According to PBE0-1/3+SOC, RbIO3 in Pmn2_1, no. 31 (with the lattice vectors of CsIO3) has a frequency of the lowest Γ-point optical mode (negative values denote imaginary frequencies) of -39.23 cm-1. According to DFT-PBEsol, BaLuO6I in P312 (+1% biaxial strain in the (0001) plane) has a frequency of the lowest Γ-point optical mode (negative values denote imaginary frequencies) of 71.25 cm-1. At the DFT-PBEsol level, InSnF5 in Immm (+0.75% biaxial strain in the (001) plane) shows a frequency of the lowest Γ-point optical mode (negative values denote imaginary frequencies) of 26.50 cm-1, a one-third of the trace of the high-frequency dielectric tensor of 2.810 and a zero-frequency electronic refractive index (directional average) of 1.676. According to r2SCAN+rVV10, BN in Fmm2, no. 42 (applied [001]–[010] shear of +3.6%) has a frequency of the lowest Γ-point optical mode (negative values denote imaginary frequencies) of 767.6 cm-1. According to Stillinger-Weber (force field), ordered Cd0.2Zn0.8Se0.4Te0.6 in R3m, no. 160 (ε_[1-100] = -1%, uniaxial) has a frequency of the lowest Γ-point optical mode (negative values denote imaginary frequencies) of 33.12 cm-1. According to DFT-r2SCAN, CoAuP in P4/nmm has a frequency of the lowest Γ-point optical mode (negative values denote imaginary frequencies) of 27.76 cm-1. At the PET-OMat-S (machine-learned potential) level, ZrV2C in Cmcm, no. 63 shows a frequency of the lowest Γ-point optical mode (negative values denote imaginary frequencies) of 149.1 cm-1. At the DFT-r2SCAN level, Nb6Ga2C in P4/mmm, no. 123 shows a frequency of the lowest Γ-point optical mode (negative values denote imaginary frequencies) of 130.6 cm-1.